First-principles data

| Formula | Space group | Theory | Wavelength (dip in reflectance) [nm] | Reflectance (dip in reflectance) [%] |
|---|---|---|---|---|
| Ge₂PdRuY | I4̄m2 | r2SCAN | 430 | 38 |
| Ba2PdGa | R3m | r2SCAN+rVV10 | 400 | 25 |
| AuTc₂Zr₃ | P4/mmm | r2SCAN | 590 | 50 |
| Sm4MgRh | F-43m | r2SCAN | 660 | 55 |
| Y4Ag3Au2 | P-3m1 | r2SCAN | 420 | 33 |
| rock-salt lanthanum monosulfide | - | r2SCAN+rVV10 | 510 | 16 |
| Pt2SbTe3 | P-3m1 | r2SCAN+rVV10 | 660 | 58 |
| MgRhRuSi | F4̄3m | r2SCAN | 730 | 36 |
| Ag₃AlCa₂ | Fmmm | r2SCAN | 730 | 64 |
| Nb₂Se₆W | C2/m | r2SCAN+rVV10 | 420 | 30 |
| CoTi₂Zr | Cmcm | r2SCAN | 410 | 53 |
| CaNi₂Sb | R3̄m | r2SCAN | 520 | 39 |
| ZrCuAuAl | P-6m2 | r2SCAN | 420 | 44 |
| Ag₃Mg₂Sn₂ | Immm | r2SCAN | 570 | 55 |
| BaGe₂In₂ | P3̄m1 | r2SCAN | 580 | 46 |
| Al₄Ca₂Ge₂Ni | I4/mmm | r2SCAN | 430 | 51 |
| VNiGa2 | P4/mmm | r2SCAN | 420 | 46 |
| B₄CaRu₄ | P4₂/n | r2SCAN | 660 | 46 |
| InNb6Te3Se5 | P-6 | r2SCAN | 470 | 42 |
| CuPtSb₂Sr | P4/nmm | r2SCAN | 570 | 30 |
| Ga₄Nb₂Zr | I4/mmm | r2SCAN | 550 | 45 |
| Fr3ZnF6 | Fm-3m | r2SCAN | 750 | 0.0 |
| PtPS | P213 | r2SCAN | 630 | 17 |
| TaVRhIr | I-4m2 | r2SCAN | 610 | 55 |